First-principles data

An In atom (bonded to 4 O and 1 H; to 5 O without the defect; 1.93 Å from the defect) at an O vacancy holding two H (charge +2; as one H on metal and a hydroxyl; the missing O was bonded to 1 In and 3 Zn; nearest metals In at 2.0 Å, Zn at 2.1 Å, Zn at 2.3 Å, Zn at 2.8 Å and Zn at 3.1 Å) in amorphous oxide with a metal composition of In:Ga:Zn = 3:1:1 was studied in LAK on r²SCAN geometries (remark: such values missed their lab check, which had only other elements; a learned potential made the glass), where its quadrupole coupling constant C_Q of ¹¹⁵In equals 80 MHz.
An In atom (bonded to 6 O; 3.92 Å from the defect) at an O vacancy (charge 0; the missing O was bonded to 1 In and 3 Zn; nearest metals Zn at 1.6 Å, In at 1.7 Å, Zn at 1.8 Å, Zn at 2.8 Å and Zn at 3.3 Å) in amorphous InGaZnO<sub>4</sub> (a-InGaZnO<sub>4</sub>) was studied in r2SCAN (remark: such values missed their lab check, which had only other elements; a learned potential made the glass; includes a lasting rearrangement of the glass; the sign means little, as η is near 1), where its quadrupole coupling constant C_Q of ¹¹⁵In equals -112 MHz and its asymmetry parameter η of the electric field gradient tensor equals 0.95.
An In atom (bonded to 5 O at 2.08 to 2.20 Å) in amorphous oxide with a metal composition of In:Ga:Zn = 10:1:1 (defect-free, quenched sample 3) was studied in LAK on r²SCAN geometries (remark: such values missed their lab check, which had only other elements; a learned potential made the glass), where its quadrupole coupling constant C_Q of ¹¹⁵In equals 288 MHz.
Within r2SCAN, an In atom (bonded to 6 O; 3.24 Å from the defect) at interstitial H (charge -1; as H on metal; nearest metals In at 1.8 Å, In at 2.5 Å, In at 2.9 Å, In at 3.2 Å and Zn at 3.3 Å) in amorphous In-Ga-Zn oxide (In:Ga:Zn = 2:1:3) (remark: such values missed their lab check, which had only other elements; a learned potential made the glass; usually not the lowest form at this charge) is found to have a quadrupole coupling constant C_Q of ¹¹⁵In of 135 MHz and an asymmetry parameter η of the electric field gradient tensor of 0.55.
An In atom (bonded to 6 O at 2.14 to 2.34 Å) in amorphous oxide with a metal composition of In:Ga:Zn = 4:2:3 (defect-free, quenched sample 5) was studied in LAK on r²SCAN geometries (remark: such values missed their lab check, which had only other elements; a learned potential made the glass), where its quadrupole coupling constant C_Q of ¹¹⁵In equals -167 MHz.
Within r2SCAN, an In atom (neighbours O at 2.01, 2.10, 2.11 and 2.15 Å; nearest metal In at 3.33 Å; 2.13 Å from the defect) at an O vacancy (charge +2; the missing O was bonded to 3 In; nearest metals In at 2.1 Å, In at 2.6 Å, In at 3.4 Å, In at 3.5 Å and In at 3.5 Å) in amorphous In-Zn oxide (In:Zn = 2:1) (remark: such values missed their lab check, which had only other elements; a learned potential made the glass) is found to have a quadrupole coupling constant C_Q of ¹¹⁵In of 345 MHz and an asymmetry parameter η of the electric field gradient tensor of 0.34.
An In atom (bonded to 5 O at 2.12 to 2.22 Å) in amorphous In-Ga-Zn oxide (In:Ga:Zn = 5:1:3) (defect-free, quenched sample 4) was studied in r²SCAN with semicore states (remark: such values missed their lab check, which had only other elements; a learned potential made the glass), where its quadrupole coupling constant C_Q of ¹¹⁵In equals -190 MHz.
An In atom (bonded to 6 O at 2.16 to 2.30 Å) in amorphous In-Ga-Zn oxide (In:Ga:Zn = 2:2:1) (defect-free, quenched sample 5) was studied in LAK on r²SCAN geometries (remark: such values missed their lab check, which had only other elements; a learned potential made the glass), where its quadrupole coupling constant C_Q of ¹¹⁵In equals -131 MHz.
An In atom (bonded to 5 O at 2.07 to 2.26 Å) in amorphous oxide with a metal composition of In:Ga:Zn = 2:1:1 (defect-free, quenched sample 3) was studied in LAK on r²SCAN geometries (remark: such values missed their lab check, which had only other elements; a learned potential made the glass), where its quadrupole coupling constant C_Q of ¹¹⁵In equals -69 MHz.
Within LAK on r²SCAN geometries, an In atom (with a share of the trapped electrons; neighbours O at 2.10, 2.16, 2.23 and 2.34 Å; nearest metal In at 2.74 Å; 4.59 Å from the defect) at interstitial H (charge -1; as a hydroxyl; nearest metals Ga at 2.5 Å, In at 2.6 Å, In at 2.7 Å, Ga at 2.8 Å and In at 3.1 Å) in amorphous oxide with a metal composition of In:Ga:Zn = 4:1:1 (remark: such values missed their lab check, which had only other elements; a learned potential made the glass; metals trap two of the electrons, and in HSE06 such forms are almost never as stable as charge +1; includes a lasting rearrangement of the glass; the sign means little, as η is near 1) is found to have a quadrupole coupling constant C_Q of ¹¹⁵In of -272 MHz and an asymmetry parameter η of the electric field gradient tensor of 0.97.
Within HSE06 on r²SCAN geometries, an In atom (bonded to 6 O; 3.43 Å from the defect) at an O vacancy (charge +2; the missing O was bonded to 4 In; nearest metals In at 2.3 Å, In at 2.5 Å, In at 2.5 Å, In at 2.6 Å and In at 3.1 Å) in amorphous In<sub>2</sub>O<sub>3</sub> (a-In<sub>2</sub>O<sub>3</sub>) (remark: such values missed their lab check, which had only other elements; a learned potential made the glass) is found to have a quadrupole coupling constant C_Q of ¹¹⁵In of 244 MHz.
An In atom (bonded to 6 O at 2.16 to 2.31 Å) in In-Ga-O in the amorphous phase (In:Ga at. ratio 2:1) (defect-free, quenched sample 1) was studied in r²SCAN with semicore states (remark: such values missed their lab check, which had only other elements; a learned potential made the glass), where its quadrupole coupling constant C_Q of ¹¹⁵In equals -113 MHz.
An In atom (neighbours O at 2.04, 2.09, 2.13, 2.19 and 2.37 Å; nearest metal In at 3.24 Å; 2.88 Å from the defect) at interstitial H (charge +1; as a hydroxyl; nearest metals In at 2.5 Å, In at 2.7 Å, In at 2.7 Å, In at 2.9 Å and In at 3.2 Å) in In-Ga-O in the amorphous phase (In:Ga at. ratio 3:1) was studied in r2SCAN (remark: such values missed their lab check, which had only other elements; a learned potential made the glass), where its quadrupole coupling constant C_Q of ¹¹⁵In equals -104 MHz and its asymmetry parameter η of the electric field gradient tensor equals 0.69.
Within HSE06 on r²SCAN geometries, an In atom (bonded to 6 O; 2.73 Å from the defect) at interstitial H (charge +1; as a hydroxyl; nearest metals Ga at 2.4 Å, Ga at 2.7 Å, In at 2.7 Å, Zn at 2.8 Å and Ga at 2.9 Å) in amorphous In-Ga-Zn oxide (In:Ga:Zn = 2:3:1) (remark: such values missed their lab check, which had only other elements; a learned potential made the glass) is found to have a quadrupole coupling constant C_Q of ¹¹⁵In of 159 MHz.
Within r2SCAN, an In atom (bonded to 4 O at 2.03 to 2.15 Å) in amorphous In-Ga-Zn oxide (In:Ga:Zn = 1:1:2) (defect-free, quenched sample 4) (remark: such values missed their lab check, which had only other elements; a learned potential made the glass) is found to have a quadrupole coupling constant C_Q of ¹¹⁵In of -246 MHz and an asymmetry parameter η of the electric field gradient tensor of 0.89.
An In atom (neighbours O at 2.04, 2.08, 2.19, 2.19 and 2.24 Å; nearest metal Zn at 3.03 Å; 2.77 Å from the defect) at interstitial H (charge +1; as a hydroxyl; nearest metals Zn at 2.5 Å, In at 2.5 Å, In at 2.7 Å, In at 2.7 Å and In at 2.8 Å) in In-Zn-O in the amorphous phase (In:Zn at. ratio 1:2) was studied in r2SCAN (remark: such values missed their lab check, which had only other elements; a learned potential made the glass), where its quadrupole coupling constant C_Q of ¹¹⁵In equals -275 MHz and its asymmetry parameter η of the electric field gradient tensor equals 0.72.
An In atom (bonded to 5 O; 3.55 Å from the defect) at interstitial H (charge -1; as H on metal; nearest metals Zn at 1.7 Å, In at 2.0 Å, Ga at 2.9 Å, Zn at 2.9 Å and Zn at 3.2 Å) in amorphous oxide with a metal composition of In:Ga:Zn = 3:1:2 was studied in LAK on r²SCAN geometries (remark: such values missed their lab check, which had only other elements; a learned potential made the glass; usually not the lowest form at this charge), where its quadrupole coupling constant C_Q of ¹¹⁵In equals -226 MHz.
Within HSE06 on r²SCAN geometries, an In atom (bonded to 5 O; 3.56 Å from the defect) at interstitial H (charge -1; as H on metal; nearest metals Zn at 1.6 Å, Zn at 1.7 Å, Zn at 2.7 Å, Zn at 2.7 Å and Zn at 2.8 Å) in In-Zn-O in the amorphous phase (In:Zn at. ratio 1:5) (remark: such values missed their lab check, which had only other elements; a learned potential made the glass; usually not the lowest form at this charge) is found to have a quadrupole coupling constant C_Q of ¹¹⁵In of 134 MHz.
An In atom (bonded to 6 O; 4.00 Å from the defect) at an O vacancy (charge 0; the missing O was bonded to 3 Ga; nearest metals Ga at 1.5 Å, Ga at 1.6 Å, Ga at 2.2 Å, Ga at 3.5 Å and Ga at 3.9 Å) in In-Ga-O in the amorphous phase (In:Ga at. ratio 1:5) was studied in r2SCAN (remark: such values missed their lab check, which had only other elements; a learned potential made the glass), where its quadrupole coupling constant C_Q of ¹¹⁵In equals -252 MHz and its asymmetry parameter η of the electric field gradient tensor equals 0.12.
An In atom (bonded to 5 O; 3.80 Å from the defect) at interstitial H (charge +1; as a hydroxyl; nearest metals Ga at 2.4 Å, Zn at 2.5 Å, Ga at 3.1 Å, In at 3.2 Å and Zn at 3.7 Å) in amorphous oxide with a metal composition of In:Ga:Zn = 3:2:1 was studied in r2SCAN (remark: such values missed their lab check, which had only other elements; a learned potential made the glass), where its quadrupole coupling constant C_Q of ¹¹⁵In equals 232 MHz and its asymmetry parameter η of the electric field gradient tensor equals 0.14.
Within LAK on r²SCAN geometries, an In atom (bonded to 5 O at 2.08 to 2.25 Å) in amorphous In-Zn oxide (In:Zn = 5:1) (defect-free, quenched sample 1) (remark: such values missed their lab check, which had only other elements; a learned potential made the glass; the sign means little, as η is near 1) is found to have a quadrupole coupling constant C_Q of ¹¹⁵In of 132 MHz.
An In atom (bonded to 6 O at 2.12 to 2.35 Å) in In-Zn-O in the amorphous phase (In:Zn at. ratio 1:3) (defect-free, quenched sample 4) was studied in r2SCAN (remark: such values missed their lab check, which had only other elements; a learned potential made the glass; the sign means little, as η is near 1), where its quadrupole coupling constant C_Q of ¹¹⁵In equals 135 MHz and its asymmetry parameter η of the electric field gradient tensor equals 0.97.